Computed values

[EAM (force field)] tetragonal CoNiZr4 in I422, (100) surface plane, film thickness 12.7 Å: surface energy = 2.1 J/m2